When substitutional Ag (Ag$_{C}$) in cubic diamond (carbon) (charge 0, spin 3/2, about Td symmetry, nucleus: C with 3 C at 1.49 Å and 1 Ag at 1.90 Å, 1.9 Å from the atom with the most spin, mean of 4 alike) is calculated with HSE, the carbon-13 contact hyperfine coupling is 19.6 MHz, the axial component b of the carbon-13 hyperfine tensor (A∥ = a + 2b) is 16.9 MHz, the Voronoi atomic spin population ρ is 0.416 electrons, the s contribution to the site's PAW-sphere spin magnetisation is 0.017 electrons and the local p-channel spin population (PAW-sphere projection) is 0.277 electrons.
We ran HSE on a pair made of a substitutional vanadium impurity at the Si site and a substitutional Cl impurity at the C site in 4H-carborundum [P6$_{3}$mc] (4H polytype, charge +1, spin 3/2, on the quasi-cubic site of C and the quasi-cubic site of Si, about Cs symmetry, nucleus: C with 4 Si at 1.87 to 1.89 Å, 5.9 Å from the atom with the most spin) and found that its carbon-13 contact hyperfine coupling is 9.69 MHz, its axial component b of the carbon-13 hyperfine tensor (A∥ = a + 2b) is 0.46 MHz, its Voronoi atomic spin population ρ is 0.027 electrons, its s contribution to the site's PAW-sphere spin magnetisation is 0.004 electrons and its local p-channel spin population (PAW-sphere projection) is 0.004 electrons.